Calculated properties

At the DFT (r2SCAN) level, AlGaB4N6 (No. 6) (m/n superlattice, m = 1, n = 1) shows a mean bond length at the Al site for 4-fold coordination of 1.798 Å and a mean bond length at the Ga site for 4-fold coordination of 1.849 Å.
At the DFT (PBEsol) level, Al4P2AsSb (No. 8) shows a mean bond length at the Al site for 4-fold coordination of 2.469 Å.